{"compound": "the reaction Rh(C2H4)2(acac)* → Rh(C2H4)2* + acac* on Rh(111) precovered with 10.2 O per nm²", "system": "1.57 nm² cell, acac: acetylacetonate", "method": "rev-vdW-DF2", "d(Rh–O) at the transition state for the bond being cleaved [angstrom]": 2.52, "magnitude of the TS imaginary frequency with the slab atoms held fixed [cm-1]": 57, "net Bader charge of the adsorbate at the transition state [e]": 0.86, "change in forward activation energy on including zero-point energy [eV]": -0.10}